{"formula": "Bi₂FeO₇Se₂Cl₃", "sg": "P2₁/m", "xc": "r²SCAN+U+rVV10", "electric field gradient (EFG) V_zz at iron nuclei [×10²¹ V/m²]": -3.82, "iron electric field gradient (EFG) asymmetry parameter": 0.65}
{"formula": "Pd₁₄FeTi", "sg": "P4/mmm", "xc": "r²SCAN", "electric field gradient (EFG) V_zz at titanium nuclei [×10²¹ V/m²]": -1.10, "titanium electric field gradient (EFG) asymmetry parameter": 0.00, "absolute value of eQV_zz/h at the titanium nucleus [MHz]": 6.56, "highest-frequency Ti NQR line [MHz]": 1.40, "electric field gradient (EFG) V_zz at iron nuclei [×10²¹ V/m²]": -2.32, "iron electric field gradient (EFG) asymmetry parameter": 0.00}
{"formula": "Ga₃CuLa₂", "sg": "Pmm2", "xc": "r²SCAN", "electric field gradient (EFG) V_zz at copper nuclei [×10²¹ V/m²]": 6.30, "copper electric field gradient (EFG) asymmetry parameter": 0.37, "absolute value of eQV_zz/h at the copper nucleus [MHz]": 33.5, "highest-frequency Cu NQR line [MHz]": 17.1}
{"formula": "Y₈PSe₄S₃", "sg": "R-3m", "xc": "r²SCAN", "electric field gradient (EFG) V_zz at phosphorus nuclei [×10²¹ V/m²]": -0.08, "phosphorus electric field gradient (EFG) asymmetry parameter": 0.00, "electric field gradient (EFG) V_zz at sulfur nuclei [×10²¹ V/m²]": -0.39, "sulfur electric field gradient (EFG) asymmetry parameter": 0.97, "absolute value of eQV_zz/h at the sulfur nucleus [MHz]": 0.654, "highest-frequency S NQR line [MHz]": 0.374}
{"formula": "CoRh2Pt3", "sg": "P21/m", "xc": "r²SCAN", "electric field gradient (EFG) V_zz at cobalt nuclei [×10²¹ V/m²]": 4.09, "cobalt electric field gradient (EFG) asymmetry parameter": 0.80, "absolute value of eQV_zz/h at the cobalt nucleus [MHz]": 41.5, "highest-frequency Co NQR line [MHz]": 8.29}
{"formula": "AlAg₂Ca₂", "sg": "C2/m", "xc": "r²SCAN", "electric field gradient (EFG) V_zz at aluminum nuclei [×10²¹ V/m²]": 1.52, "aluminum electric field gradient (EFG) asymmetry parameter": 0.04, "absolute value of eQV_zz/h at the aluminum nucleus [MHz]": 5.39, "highest-frequency Al NQR line [MHz]": 1.62}
{"formula": "BaSiAs2", "sg": "I-42d", "xc": "r²SCAN+rVV10", "electric field gradient (EFG) V_zz at barium nuclei [×10²¹ V/m²]": 4.10, "barium electric field gradient (EFG) asymmetry parameter": 0.00, "absolute value of eQV_zz/h at the barium nucleus [MHz]": 23.4, "highest-frequency Ba NQR line [MHz]": 11.7, "electric field gradient (EFG) V_zz at silicon nuclei [×10²¹ V/m²]": 2.24, "silicon electric field gradient (EFG) asymmetry parameter": 0.00}
{"formula": "ZnNi₁₄V", "sg": "P4/mmm", "xc": "r²SCAN", "electric field gradient (EFG) V_zz at vanadium nuclei [×10²¹ V/m²]": -1.10, "vanadium electric field gradient (EFG) asymmetry parameter": 0.00, "absolute value of eQV_zz/h at the vanadium nucleus [MHz]": 1.39, "highest-frequency V NQR line [MHz]": 0.297, "electric field gradient (EFG) V_zz at zinc nuclei [×10²¹ V/m²]": 0.15, "zinc electric field gradient (EFG) asymmetry parameter": 0.00}
{"formula": "Pd9Cu3B5", "sg": "P-62m", "xc": "r²SCAN", "electric field gradient (EFG) V_zz at copper nuclei [×10²¹ V/m²]": -1.16, "copper electric field gradient (EFG) asymmetry parameter": 0.85, "absolute value of eQV_zz/h at the copper nucleus [MHz]": 6.17, "highest-frequency Cu NQR line [MHz]": 3.44}
{"formula": "Sc₂Tl₂TeS₆", "sg": "C2/m", "xc": "r²SCAN+rVV10", "electric field gradient (EFG) V_zz at thallium nuclei [×10²¹ V/m²]": -9.41, "thallium electric field gradient (EFG) asymmetry parameter": 0.12, "electric field gradient (EFG) V_zz at scandium nuclei [×10²¹ V/m²]": 0.52, "scandium electric field gradient (EFG) asymmetry parameter": 0.05, "absolute value of eQV_zz/h at the scandium nucleus [MHz]": 2.75, "highest-frequency Sc NQR line [MHz]": 0.589}
{"formula": "K2CaInSb2", "sg": "Ibam", "xc": "r²SCAN+rVV10", "electric field gradient (EFG) V_zz at antimony nuclei [×10²¹ V/m²]": 23.2, "antimony electric field gradient (EFG) asymmetry parameter": 0.92, "absolute value of eQV_zz/h at the antimony nucleus [MHz]": 304, "highest-frequency Sb NQR line [MHz]": 81.5}
{"formula": "PuSrN₂", "sg": "P6₃/mmc", "xc": "r²SCAN", "electric field gradient (EFG) V_zz at strontium nuclei [×10²¹ V/m²]": -9.26, "strontium electric field gradient (EFG) asymmetry parameter": 0.00, "absolute value of eQV_zz/h at the strontium nucleus [MHz]": 68.3, "highest-frequency Sr NQR line [MHz]": 11.4, "electric field gradient (EFG) V_zz at nitrogen nuclei [×10²¹ V/m²]": 1.27, "nitrogen electric field gradient (EFG) asymmetry parameter": 0.00}
{"formula": "SrMgPtAg", "sg": "R3m", "xc": "r²SCAN", "electric field gradient (EFG) V_zz at strontium nuclei [×10²¹ V/m²]": -5.34, "strontium electric field gradient (EFG) asymmetry parameter": 0.00, "absolute value of eQV_zz/h at the strontium nucleus [MHz]": 39.4, "highest-frequency Sr NQR line [MHz]": 6.56, "electric field gradient (EFG) V_zz at magnesium nuclei [×10²¹ V/m²]": 2.67, "magnesium electric field gradient (EFG) asymmetry parameter": 0.00}
{"formula": "TlCrMoF6", "sg": "C2/c", "xc": "r²SCAN+U", "electric field gradient (EFG) V_zz at molybdenum nuclei [×10²¹ V/m²]": 3.91, "molybdenum electric field gradient (EFG) asymmetry parameter": 0.37, "absolute value of eQV_zz/h at the molybdenum nucleus [MHz]": 2.08, "highest-frequency Mo NQR line [MHz]": 0.608}
{"formula": "Y8NTe4Se3", "sg": "R-3m", "xc": "r²SCAN+rVV10", "electric field gradient (EFG) V_zz at nitrogen nuclei [×10²¹ V/m²]": 0.13, "nitrogen electric field gradient (EFG) asymmetry parameter": 0.00, "absolute value of eQV_zz/h at the nitrogen nucleus [MHz]": 0.062, "highest-frequency N NQR line [MHz]": 0.047, "electric field gradient (EFG) V_zz at selenium nuclei [×10²¹ V/m²]": 3.77, "selenium electric field gradient (EFG) asymmetry parameter": 0.56}
{"formula": "Zn₉Ni₄Ti₁₁", "sg": "Cmmm", "xc": "r²SCAN", "electric field gradient (EFG) V_zz at nickel nuclei [×10²¹ V/m²]": 4.09, "nickel electric field gradient (EFG) asymmetry parameter": 0.17, "absolute value of eQV_zz/h at the nickel nucleus [MHz]": 16.0, "highest-frequency Ni NQR line [MHz]": 8.06}
{"formula": "Y₄GeS₃", "sg": "I4/mmm", "xc": "r²SCAN", "electric field gradient (EFG) V_zz at germanium nuclei [×10²¹ V/m²]": -1.77, "germanium electric field gradient (EFG) asymmetry parameter": 0.00, "absolute value of eQV_zz/h at the germanium nucleus [MHz]": 8.37, "highest-frequency Ge NQR line [MHz]": 1.39}
{"formula": "Na₅RbTe₃", "sg": "Cmcm", "xc": "r²SCAN+rVV10", "electric field gradient (EFG) V_zz at rubidium nuclei [×10²¹ V/m²]": 3.81, "rubidium electric field gradient (EFG) asymmetry parameter": 0.27, "absolute value of eQV_zz/h at the rubidium nucleus [MHz]": 12.3, "highest-frequency Rb NQR line [MHz]": 6.22}
{"formula": "Cd₃MgRbSb₃", "sg": "Pmm2", "xc": "r²SCAN+rVV10", "electric field gradient (EFG) V_zz at rubidium nuclei [×10²¹ V/m²]": -0.38, "rubidium electric field gradient (EFG) asymmetry parameter": 0.43, "absolute value of eQV_zz/h at the rubidium nucleus [MHz]": 1.24, "highest-frequency Rb NQR line [MHz]": 0.637, "electric field gradient (EFG) V_zz at magnesium nuclei [×10²¹ V/m²]": -1.08, "magnesium electric field gradient (EFG) asymmetry parameter": 0.68}
{"formula": "InVO4", "sg": "Pnc2", "xc": "r²SCAN", "electric field gradient (EFG) V_zz at indium nuclei [×10²¹ V/m²]": -4.72, "indium electric field gradient (EFG) asymmetry parameter": 0.08, "absolute value of eQV_zz/h at the indium nucleus [MHz]": 88.1, "highest-frequency In NQR line [MHz]": 14.7, "electric field gradient (EFG) V_zz at vanadium nuclei [×10²¹ V/m²]": -7.69, "vanadium electric field gradient (EFG) asymmetry parameter": 0.72}
{"formula": "C36H34CoN2O6", "sg": "P-1", "xc": "r²SCAN+rVV10", "electric field gradient (EFG) V_zz at nitrogen nuclei [×10²¹ V/m²]": -6.99, "nitrogen electric field gradient (EFG) asymmetry parameter": 0.10, "absolute value of eQV_zz/h at the nitrogen nucleus [MHz]": 3.46, "highest-frequency N NQR line [MHz]": 2.68, "electric field gradient (EFG) V_zz at cobalt nuclei [×10²¹ V/m²]": 10.3, "cobalt electric field gradient (EFG) asymmetry parameter": 0.96}
{"formula": "AgYSeS", "sg": "Cmm2", "xc": "r²SCAN", "electric field gradient (EFG) V_zz at silver nuclei [×10²¹ V/m²]": 5.81, "silver electric field gradient (EFG) asymmetry parameter": 0.17, "electric field gradient (EFG) V_zz at selenium nuclei [×10²¹ V/m²]": 6.87, "selenium electric field gradient (EFG) asymmetry parameter": 0.86, "electric field gradient (EFG) V_zz at sulfur nuclei [×10²¹ V/m²]": 4.70, "sulfur electric field gradient (EFG) asymmetry parameter": 0.41}
{"formula": "Sn₄Pd₄Y₃", "sg": "Immm", "xc": "r²SCAN", "electric field gradient (EFG) V_zz at palladium nuclei [×10²¹ V/m²]": -3.06, "palladium electric field gradient (EFG) asymmetry parameter": 0.33, "absolute value of eQV_zz/h at the palladium nucleus [MHz]": 48.8, "highest-frequency Pd NQR line [MHz]": 14.4}
{"formula": "Pd₃NiZrHf₂As₄", "sg": "Pm", "xc": "r²SCAN", "electric field gradient (EFG) V_zz at zirconium nuclei [×10²¹ V/m²]": 5.02, "zirconium electric field gradient (EFG) asymmetry parameter": 0.97, "absolute value of eQV_zz/h at the zirconium nucleus [MHz]": 21.4, "highest-frequency Zr NQR line [MHz]": 5.68, "electric field gradient (EFG) V_zz at nickel nuclei [×10²¹ V/m²]": 0.83, "nickel electric field gradient (EFG) asymmetry parameter": 0.62}
{"formula": "GaCuMg₄", "sg": "C2/c", "xc": "r²SCAN", "electric field gradient (EFG) V_zz at copper nuclei [×10²¹ V/m²]": -3.67, "copper electric field gradient (EFG) asymmetry parameter": 0.64, "absolute value of eQV_zz/h at the copper nucleus [MHz]": 19.5, "highest-frequency Cu NQR line [MHz]": 10.4, "electric field gradient (EFG) V_zz at gallium nuclei [×10²¹ V/m²]": 3.54, "gallium electric field gradient (EFG) asymmetry parameter": 0.15}
{"formula": "PtMnCoO₆", "sg": "P-31c", "xc": "r²SCAN+U", "electric field gradient (EFG) V_zz at cobalt nuclei [×10²¹ V/m²]": 0.20, "cobalt electric field gradient (EFG) asymmetry parameter": 0.00, "absolute value of eQV_zz/h at the cobalt nucleus [MHz]": 2.07, "highest-frequency Co NQR line [MHz]": 0.444, "electric field gradient (EFG) V_zz at manganese nuclei [×10²¹ V/m²]": 0.04, "manganese electric field gradient (EFG) asymmetry parameter": 0.00}
{"formula": "Sn₂AgMgSr", "sg": "I-4m2", "xc": "r²SCAN", "electric field gradient (EFG) V_zz at strontium nuclei [×10²¹ V/m²]": 1.65, "strontium electric field gradient (EFG) asymmetry parameter": 0.00, "absolute value of eQV_zz/h at the strontium nucleus [MHz]": 12.1, "highest-frequency Sr NQR line [MHz]": 2.02, "electric field gradient (EFG) V_zz at magnesium nuclei [×10²¹ V/m²]": -0.81, "magnesium electric field gradient (EFG) asymmetry parameter": 0.00}
{"formula": "Rh₃TaTi₂", "sg": "P4/mmm", "xc": "r²SCAN", "electric field gradient (EFG) V_zz at titanium nuclei [×10²¹ V/m²]": 0.11, "titanium electric field gradient (EFG) asymmetry parameter": 0.00, "absolute value of eQV_zz/h at the titanium nucleus [MHz]": 0.634, "highest-frequency Ti NQR line [MHz]": 0.136, "electric field gradient (EFG) V_zz at tantalum nuclei [×10²¹ V/m²]": -3.37, "tantalum electric field gradient (EFG) asymmetry parameter": 0.00}
{"formula": "Mo₄LuNa₅O₁₆", "sg": "I4₁/a", "xc": "r²SCAN", "electric field gradient (EFG) V_zz at lutetium nuclei [×10²¹ V/m²]": -4.58, "lutetium electric field gradient (EFG) asymmetry parameter": 0.00, "absolute value of eQV_zz/h at the lutetium nucleus [MHz]": 387, "highest-frequency Lu NQR line [MHz]": 82.9, "electric field gradient (EFG) V_zz at molybdenum nuclei [×10²¹ V/m²]": -7.50, "molybdenum electric field gradient (EFG) asymmetry parameter": 0.15}
{"formula": "Nb₂SrF₁₁", "sg": "Ibam", "xc": "r²SCAN", "electric field gradient (EFG) V_zz at strontium nuclei [×10²¹ V/m²]": -1.72, "strontium electric field gradient (EFG) asymmetry parameter": 0.42, "absolute value of eQV_zz/h at the strontium nucleus [MHz]": 12.7, "highest-frequency Sr NQR line [MHz]": 2.09, "electric field gradient (EFG) V_zz at niobium nuclei [×10²¹ V/m²]": -8.54, "niobium electric field gradient (EFG) asymmetry parameter": 0.92}
{"formula": "Sc₂AcNa₃Te₆", "sg": "C2/m", "xc": "r²SCAN+rVV10", "electric field gradient (EFG) V_zz at scandium nuclei [×10²¹ V/m²]": -0.25, "scandium electric field gradient (EFG) asymmetry parameter": 0.27, "absolute value of eQV_zz/h at the scandium nucleus [MHz]": 1.31, "highest-frequency Sc NQR line [MHz]": 0.278, "electric field gradient (EFG) V_zz at actinium nuclei [×10²¹ V/m²]": 6.54, "actinium electric field gradient (EFG) asymmetry parameter": 0.12}
{"formula": "KTlCoCl4", "sg": "P21/m", "xc": "r²SCAN+U+rVV10", "electric field gradient (EFG) V_zz at potassium nuclei [×10²¹ V/m²]": -0.71, "potassium electric field gradient (EFG) asymmetry parameter": 0.23, "absolute value of eQV_zz/h at the potassium nucleus [MHz]": 1.03, "highest-frequency K NQR line [MHz]": 0.521, "electric field gradient (EFG) V_zz at thallium nuclei [×10²¹ V/m²]": -9.01, "thallium electric field gradient (EFG) asymmetry parameter": 0.53}